Computed values

* Ga-site vacancy near the interface of Al2O3 on GaAs(001) terminated by Ga, 0.8 Å into the GaAs from interface 1, the upper cation-terminated (001) face of GaAs against Al2O3, at a site bonded to 2 As + 2 O, Fermi level at the VBM of GaAs, against α-Ga: HISS (remark: one site in one model; includes a wider rearrangement of the stack; not converged with the cell's size; a hybrid's energy for a metal is a doubtful reference; not checked against measurements) ΔE_f, charge state +1 3.38 eV
* monoclinic HfO2(001)/amorphous SiO2 stack, O atom (bonded to 2 Hf at 1.90 to 1.94 Å with an angle of 137°; 2.7 Å from the defect's centre; 0.9 Å into the monoclinic HfO2 from the interface) at an O vacancy (charge 0; 3.5 Å into the monoclinic HfO2 from the interface) in a stack: r2SCAN ΔSCF on HSE06 geometries (remark: atoms' shifts narrowly missed their lab check; one small model of the interface) defect-induced shift in the O 1s binding energy of the same atom -0.05 eV